H-covered Si(111) at 1.3 H atoms/nm², starting from the clean (2×2) reconstruction with adatoms and rest atoms, removal of one surface atom as SiH(g), 1.53 nm² cell
functional: HSE06//r2SCAN+rVV10
remark: not checked against measurements; an upper bound
removal energy of the most easily removed site found, with surface species providing any ligands: 6.53 eV